Computed values

Q: What does rev-vdW-DF2//r2SCAN+rVV10 give for hexafluorobutadiene adsorbed on hydroxylated monoclinic HfO2(001), with 7.6 bridging OH per nm² (coverage 0.95 per nm², intact) (remark: not checked against measurements; at best metastable, as a reacted form is lower in r2SCAN+rVV10)?
A: The adsorption energy (negative if bound) is -0.37 eV.

Task: estimate the ωB97M-V//r2SCAN+rVV10 result for HNMe2 adsorbed on fluorinated bixbyite Y2O3(111), with 9.3 F per nm² (intact molecule, surface coverage 0.52 nm^-2) (remark: not checked against measurements; one of several forms of this termination).
Answer: adsorption energy (negative if bound) -1.16 eV

Q: What does rev-vdW-DF2 give for Ti(CH3)2Cp2 adsorbed on Si-terminated C54-TiSi2(111) precovered with 7.7 CH3 per nm² (lateral cell area: 1.82 nm²) (remark: this method missed its lab check on clean surfaces; the surface itself rearranges)?
A: The adsorption energy (negative if bound) is -0.58 eV and the change in adsorption energy from the clean surface (positive if weaker) is 0.10 eV.

Q: What does rev-vdW-DF2 give for atomic I adsorbed on Al-terminated γ-TiAl(110) precovered with 7.3 I per nm² (lateral cell area: 1.37 nm²) (remark: this method missed its lab check on clean surfaces; the surface itself rearranges; the layer has a lower arrangement that the search missed; the search may have missed a lower arrangement of the layer; may include a further rebuilding of the surface)?
A: The adsorption energy (negative if bound) is -2.12 eV.

Q: What does r2SCAN+rVV10//rev-vdW-DF2 give for 1,3-cyclohexadiene on the Pt(111) surface (chd: 1,3-cyclohexadiene) (remark: the same calculation in rev-vdW-DF2 missed its lab check)?
A: The adsorption energy (negative if bound) is -2.92 eV and the formation energy (against CH4(g) and H2(g)) is 4.48 eV.

Task: estimate the optB88-vdW//rev-vdW-DF2 result for Ru(C6H6)(chd) adsorbed on Ru(0001) precovered with 7.5 CO per nm² (1.59 nm² cell, chd: 1,3-cyclohexadiene) (remark: the same calculation in rev-vdW-DF2 missed its lab check on clean surfaces).
Answer: adsorption energy (negative if bound) -1.76 eV and change in adsorption energy from the clean surface (positive if weaker) -0.11 eV

Q: What does RPBE-D3//r2SCAN+rVV10 give for Si(OEt)4 adsorbed on bare Cu2O(111) (intact molecule, surface coverage 0.81 nm^-2) (remark: not checked against measurements)?
A: The adsorption energy (negative if bound) is -2.23 eV.

Q: What does HSE06-D3//r2SCAN+rVV10 give for AlEt3 adsorbed on GaN(0001), with NH2 on three in four of the top Ga atoms and NH3 on the rest (intact molecule, surface coverage 0.95 nm^-2) (remark: not checked against measurements; the slab has an unscreened polarization field; counts from the monomer, though the vapour can be largely dimers)?
A: The adsorption energy (negative if bound) is -1.23 eV.

Q: What does RPBE//rev-vdW-DF2 give for SiHCl3/Si-covered δ-Ni2Si(100) (b < a < c, Ni-terminated, 13.4 Si/nm²) (lateral cell area: 1.05 nm²) (remark: the same calculation in rev-vdW-DF2 missed its lab check on clean surfaces)?
A: The adsorption energy (negative if bound) is 0.29 eV.

Q: What does r2SCAN+rVV10 in VASP give for BCl3 on am-Ta2O5 with a surface OH concentration of 4.7×10¹⁴ cm⁻² (intact molecule, surface coverage 0.79 nm^-2) (remark: not checked against measurements; one small patch, and a learned potential made the glass; the surface is metastable, as it has a lower form)?
A: The adsorption energy (negative if bound) is -1.64 eV.

Q: What does r2SCAN+rVV10//rev-vdW-DF2 give for Si/Ti-terminated Ti5Si3(0001) with adsorbed TiCl3 (remark: the same calculation in rev-vdW-DF2 missed its lab check; run without spin, with rev-vdW-DF2's change with spin added; the program warned about an electronic state)?
A: The adsorption energy (negative if bound) is -4.35 eV and the formation energy (against Ti(s), HCl(g) and H2(g)) is -7.39 eV.

Q: What does r2SCAN+rVV10 give for O3 adsorbed on a bare ZrN(100) slab (intact molecule, surface coverage 0.73 nm^-2) (remark: this method missed its lab check; the program warned about an electronic state; at best metastable, as a reacted form is lower in r2SCAN+rVV10)?
A: The adsorption energy (negative if bound) is -5.98 eV.